RPBE//rev-vdW-DF2 predicts that Cu(Me-amd) adsorbed on Al/Cu-terminated θ-CuAl2(101) (Me-amd: N,N'-dimethylacetamidinate) (remark: the same calculation in rev-vdW-DF2 missed its lab check on binding energies) has a harmonic ΔG_ads at 200 °C, 10 Pa of -1.84 eV, a harmonic ΔG_ads at 300 °C, 10 Pa of -1.54 eV and a harmonic ΔG_ads at 400 °C, 10 Pa of -1.23 eV.